Cr2MoSi in Ama2 was studied in r²SCAN, where its average distance from Cr to its 14 nearest neighbors equals 2.690 Å.